Na₃PuO₄(O₂) [#14] / DFT-r2SCAN / net magnetic moment 0.00 μB per atom
Ba₂PH [#14] / r²SCAN+rVV10 shifted to the HSE06 gap / refractive index at long wavelengths 2.58 / electronic permittivity 6.65 / refractive index at 589 nm 3.16 / birefringence at long wavelengths 0.080 / birefringence at 589 nm 0.268 / onset of direct absorption at 1 per μm 1.90 eV